Task: estimate the DFT-PBEsol result for Mg2CdHgSe4 in P3m1.
Answer: formation enthalpy -0.80 eV per atom

Q: What does SCAN give for SnSr2Ba2S5 in Cm, monoclinic (remark: doubtful: it includes the strain energy of another functional's geometry)?
A: The formation enthalpy is -2.02 eV per atom.

Q: What does SCAN give for AgYCa2Se4 in P2/m, monoclinic?
A: The formation enthalpy is -1.79 eV per atom.

Task: estimate the PET-OMAD-S (machine-learned potential) result for GaAlMgGeN4 in Ima2, orthorhombic.
Answer: formation enthalpy -0.75 eV per atom

Q: What does DFT-PBEsol give for AlZn2AgLa4 in C2/m, monoclinic?
A: The formation enthalpy is -0.27 eV per atom.

Task: estimate the DFT-PBEsol result for Bi2SnIn2Ca in Pmc21, orthorhombic.
Answer: formation enthalpy -0.24 eV per atom

Q: What does DFT-r2SCAN give for Pd2PtTe3Se3 in P3m1, trigonal?
A: The formation enthalpy is -0.36 eV per atom.

Task: estimate the DFT-PBEsol result for K2CdGeS4 in I-42m.
Answer: formation enthalpy -0.88 eV per atom

Task: estimate the DFT-r2SCAN result for ZnVHf2 in P4/mmm, tetragonal.
Answer: formation enthalpy -0.05 eV per atom

Q: What does DFT-PBEsol give for Ga2B3N3As2 in Cm, monoclinic?
A: The formation enthalpy is -0.13 eV per atom.

Task: estimate the SevenNet-l3i5 (machine-learned potential) result for Al3V4 in I4/mmm, tetragonal.
Answer: formation enthalpy -0.17 eV per atom

Task: estimate the MACE-MPA-0 (machine-learned potential) result for SnGe2Si2 in C2/m, monoclinic.
Answer: formation enthalpy 0.07 eV per atom

Task: estimate the r2SCAN+D3(BJ)+SOC result for MgCdHg2Se4 in I-42m (remark: doubtful: it includes the strain energy of another functional's geometry).
Answer: formation enthalpy -0.67 eV per atom

Q: What does DFT-PBEsol give for PbKP in P63mc, hexagonal?
A: The formation enthalpy is -0.27 eV per atom.

Task: estimate the DFT-r2SCAN result for In2TeMoO8 in Cmmm, orthorhombic.
Answer: formation enthalpy -1.67 eV per atom

Task: estimate the SCAN result for VTiHf4N4 in Cm, monoclinic (remark: doubtful: it includes the strain energy of another functional's geometry).
Answer: formation enthalpy -1.60 eV per atom

Q: What does SevenNet-0+D3(BJ) (machine-learned potential) give for CuC4N3 in Ima2, orthorhombic (remark: doubtful: it relaxed to a cell whose proportions differ from the given one's by over 8%)?
A: The formation enthalpy is 0.36 eV per atom.

Q: What does DFT-PBEsol give for Mn12La in I4/mmm, tetragonal (remark: doubtful)?
A: The formation enthalpy is 0.05 eV per atom.

Q: What does PET-OMAD-S (machine-learned potential) give for CdMgS2 in Pna21, orthorhombic?
A: The formation enthalpy is -1.03 eV per atom.

Task: estimate the DFT-HSE06 result for In2Ba3As4 in C2/m, monoclinic.
Answer: formation enthalpy -0.98 eV per atom

Task: estimate the PET-OMAD-S (machine-learned potential) result for Al3CuPt4 in Fmmm, orthorhombic.
Answer: formation enthalpy -0.85 eV per atom

Q: What does PET-OMAD-S (machine-learned potential) give for LaGaN2 in P3121?
A: The formation enthalpy is -0.79 eV per atom.

Task: estimate the MACE-MPA-0 (machine-learned potential) result for InAgS2O8 in C2/m, monoclinic.
Answer: formation enthalpy -1.45 eV per atom

Q: What does r2SCAN+D3(BJ)-ATM give for Ga2BP3 in P3m1, trigonal?
A: The formation enthalpy is -0.29 eV per atom.

Q: What does r2SCAN+D3(BJ) give for Sn3S2Se4 in C2/m, monoclinic?
A: The formation enthalpy is -0.48 eV per atom.

Q: What does rMS-RPBEl give for Bi4Se7S in Cm (remark: doubtful: it includes the strain energy of another functional's geometry)?
A: The formation enthalpy is -0.17 eV per atom.

Q: What does rSCAN give for ScNaCs2H6 in Fm-3m, cubic (remark: doubtful: it includes the strain energy of another functional's geometry)?
A: The formation enthalpy is -0.37 eV per atom.

Q: What does DFT-HSE06 give for HgGeO3 in R-3c, rhombohedral?
A: The formation enthalpy is -1.00 eV per atom.

Task: estimate the SCAN+rVV10 result for ScIn2N3 in P-3m1 (remark: doubtful: it includes the strain energy of another functional's geometry).
Answer: formation enthalpy -0.72 eV per atom

Q: What does r2SCAN-L give for CuMg2Ca2 in R-3m, rhombohedral (remark: doubtful: it includes the strain energy of another functional's geometry)?
A: The formation enthalpy is -0.06 eV per atom.

Task: estimate the DFT-PBEsol result for YRhPO in P4/nmm.
Answer: formation enthalpy -2.14 eV per atom

Task: estimate the rev-vdW-DF2 result for ZrHf2S3Se3 in P31m, trigonal (remark: doubtful: it includes the strain energy of another functional's geometry).
Answer: formation enthalpy -1.59 eV per atom